Calculated properties

1. Ni2GeSi, (001) film, about 12 Å thick (on the ordered crystal's own axes): PBEsol vacuum work function 4.52 eV